Computed values

r2SCAN with semicore states gives an In atom (bonded to 6 O at 2.15 to 2.28 Å) in amorphous InGaZnO4 (defect-free, quenched sample 1) (remark: such values missed their lab check, which had only other elements; a learned potential made the glass) a ¹¹⁵In quadrupole coupling C_Q (eQV_zz/h) of -144 MHz.